Simulation summary

Within r²SCAN, GaScSn2 in P4/mmm is found to have a R at λ = 450 nm of 66 %, a R at λ = 550 nm of 70 %, a R at λ = 633 nm of 73 % and a R at λ = 650 nm of 73 %.
Within r2SCAN+rVV10, FSe2 in P1 is found to have a Bader volume averaged over Se sites of 25.5 Å^3 and a Bader volume averaged over F sites of 15.3 Å^3.
Within r²SCAN, MgPd14Rh in Amm2 is found to have a Rh magnetic moment of 1.13 Bohr magnetons.
Within r²SCAN, LaRu2P in Cmcm is found to have a La 5d electron count per atom (filled states) of 2.1, an occupied La 5d band center relative to the Fermi level of -2.56 eV, a La 4f electron count per atom (filled states) of 0.2, an occupied La 4f band center relative to the Fermi level of -1.78 eV, a Ru 4d electron count per atom (filled states) of 7.4 and an occupied Ru 4d band center relative to the Fermi level of -2.54 eV.
F12NaSc4 in I4/mmm was studied in r²SCAN, where its Bader volume averaged over Na sites equals 8.5 Å^3, its Bader volume averaged over Sc sites equals 8.8 Å^3 and its Bader volume averaged over F sites equals 16.2 Å^3.
Within r2SCAN+rVV10, As2Ba2Zn in P21/c is found to have a calculated band-gap energy of 1.04 eV.
Within r²SCAN, Nb2Pd9Pt in P4/mmm is found to have a heat of formation of -0.33 eV atom⁻¹.
AlAu4Mg2Sn in R-3m was studied in r²SCAN, where its atomic volume equals 18.1 A^3/atom.